| Crystal | Symmetry | Case | Method | Remark | Result |
|---|---|---|---|---|---|
| gallium zinc oxide (amorphous, 5 Ga per 1 Zn) | - | H atom (neighbours Zn at 1.86 Å (which has 4 O), Ga at 1.94 Å (4 O), Ga at 2.19 Å (4 O); nearest O at 2.13 and 2.16 Å) with the most spin in its sphere at interstitial H (charge 0; as H on metal; nearest metals Zn at 1.9 Å, Ga at 1.9 Å, Ga at 2.2 Å, Ga at 2.9 Å and Zn at 2.9 Å) | r2SCAN | a learned potential made the glass; this form is never the stable one in HSE06 | s-channel spin population in the atom's projector augmented-wave sphere 0.273 electrons |
| beta-N₄Si₃ | No. 176 | C substitutional on N complexed with a C substitutional on Si, charge state 0, Cs symmetry | PBEsol at r²SCAN's lattice | - | mean C–N bond length (3 bonds, defect C atom nearest to N) 1.535 Å; length of the defect's C-C bond 1.541 Å |
| SiC | P63mc | interstitial C at the Si core of the basal 30° Shockley partial, 4H polytype, Burgers vector 1/3⟨1-100⟩, line along ⟨11-20⟩, glide plane (0001), core structure: glide set, with its core atoms paired along the line, one defect per 12.3 Å of line | r2SCAN | this method missed its lab check in Si | binding energy to the dislocation (positive = attractive) at a Fermi level 0.44 eV above the VBM 2.28 eV; binding energy to the dislocation (positive = attractive) at a Fermi level 2.44 eV above the VBM 2.49 eV |
| HF-induced splitting of Ge(OH)F₂-OGe(OH)₃ (GeO₂ model cluster) at its Ge–O bond with H₃O⁺ as co-reactant under aqueous conditions | - | 1 M pre-complexed etchant, +3 explicit H2O, associative route | ωB97M-V/SMD//B3LYP-D4 | this method missed its lab check | ΔG of the product complex vs. separated reactants (25 °C) 3.6 kJ mol⁻¹ |
| elementary step *PO → *O + *P on the Ni/Si-terminated (111) surface of NiSi | - | - | RPBE//rev-vdW-DF2 | no saddle, as the path falls straight to the products | forward barrier on the proposed reaction coordinate, measured from the adsorbed reactant 0.43 eV |
| N at the grain boundary of a Σ13 (510)[001] symmetric tilt bicrystal of bcc Mo | - | interstitial segregant, 1.32 atoms/nm² of boundary | PBEsol + Landauer transport | the same calculation in r2SCAN missed its lab check on pure metals' clean boundaries; may not be converged | ΔRA relative to the clean boundary 0.062 fΩ m²; specific resistance 0.623 fΩ m²; ⟨R⟩, average electron reflection probability 44.2 %; G/A (Landauer) 0.7096 ×10¹⁵ S/m² |
| In-Ga-Zn oxide (amorphous, 4:2:3 metal atomic ratio) | - | Zn atom (bonded to 4 O at 1.94 to 2.00 Å), sample 5, generated by quenching, no defect introduced | LAK on r²SCAN geometries | such values missed their lab check; a learned potential made the glass | ⁶⁷Zn quadrupolar coupling constant C_Q -15.5 MHz |
| Cu₂O(100) with a bridging OH density of 5.6 nm⁻², as a model of the native oxide on Cu | - | reaction [C4H9S]* + HfCl4 → Cl* + [C4H9S]HfCl3 at a full inhibitor layer of butanethiol (bound by BuSH + OH* → C4H9S* + H2O; 5.6 per nm²), 1.43 nm² slab cell, gas phase at 10 Pa | transition-state theory on r²SCAN+rVV10 | not checked against measurements; from a constrained structure, not a true saddle; with estimated vibrations | Arrhenius activation energy of the reaction from the adsorbed state at 250 °C 3.48 eV; log10 of the prefactor of the reaction from the adsorbed state in s⁻¹ at 250 °C 12.5; log k (base 10, k in s⁻¹) for the surface reaction from the adsorbed state at 250 °C -21.0; log10 γ (γ = reaction probability per collision) at 250 °C -35.3 |
| ordered Hf₀.₅Zr₀.₅O₂ | No. 4 | Ti substitutional on Zr, alloy with an ordered atomic arrangement | HSE06 | - | nearest-neighbor Ti-O distance (charge state +2) 1.85 Å; off-center displacement of Ti (charge state +2) 0.38 Å; nearest-neighbor Ti-O distance (charge state 0) 1.86 Å; off-center displacement of Ti (charge state 0) 0.08 Å; nearest-neighbor Ti-O distance (charge state -1) 2.04 Å; off-center displacement of Ti (charge state -1) 0.09 Å |
| beta-Ga2O3 | C2/m | C on O's site, threefold (two tetrahedral Ga neighbors) O site, charge +4, C relaxed off the site, like an interstitial beside a vacancy, no free-carrier scattering, 1e20 defects/cm³ | HSE06 (partly with r²SCAN force constants) + T-matrix and Boltzmann transport | the same calculation in r2SCAN missed its lab check on dopants that give free carriers; the defect's scattering is probably a little low; the longest shear waves are probably too slow; rough, as an atom is too loosely held to be harmonic | mean phonon-defect scattering rate τ⁻¹ at a frequency of 1 THz 130 ns⁻¹ |
| TaN | P-62m | interstitial F, most stable site, F next to 4 Ta and 6 N | r2SCAN | - | q_Bader(F) -0.78 e; QTAIM atomic basin volume of F 7.1 Å3 |
| isolated Be⁰–Cu⁰ atom pair | - | spin treatment: unrestricted, state: lowest found | scalar-relativistic PBE0 | unlike r2SCAN's | number of excess majority-spin electrons at a distance of 0.6 Å 1 |